DFT-PBEsol gives a neutral Al vacancy (next to 9 Al and 2 Mn) in MnFeAl12 (Amm2) (28-atom cell, from the pure elements) a formation enthalpy of 1.98 eV.
r²SCAN-L predicts that a neutral Zn-site vacancy in hafnium zinc carbide (Hf2ZnC) (R-3m) (28-atom supercell, referenced to the pure elements) (remark: doubtful: it includes the strain energy of another functional's geometry) has a formation enthalpy of 1.60 eV.
DFT-PBEsol predicts that a neutral Hf-site vacancy in hafnium tantalum carbide (HfTa5C6) (P-3m1) (48-atom supercell, referenced to the pure elements) has a formation enthalpy of 6.40 eV.
PET-MAD-S 1.6 (machine-learned potential) gives a neutral N interstitial in titanium tantalum niobium carbide (TiTa2Nb3C3) (R3) (36-atom supercell, referenced to the pure elements) a formation enthalpy of -2.56 eV.
DFT-PBEsol gives a neutral Zr-site vacancy (site 2 of 2) in Hf-Zr-In compound HfZr6In (P-6m2) (24-atom supercell, referenced to the pure elements) a formation enthalpy of 2.44 eV.
DFT-HSE06 gives a neutral H interstitial in ScPbIO6 (P312) (27-atom supercell, referenced to the pure elements) (remark: doubtful: it includes the strain energy of another functional's geometry) a formation enthalpy of -0.10 eV.
DFT-r2SCAN predicts that a neutral Zr-site vacancy (site 3 of 3) in HfZr3S4Se4 (P1) (24-atom supercell, referenced to the pure elements) (remark: doubtful: it includes the strain energy of another functional's geometry) has a formation enthalpy of 7.14 eV.
DFT-r2SCAN gives a neutral H interstitial in WTi2C2Si (P3m1) (48-atom supercell, referenced to the pure elements) a formation enthalpy of 0.58 eV.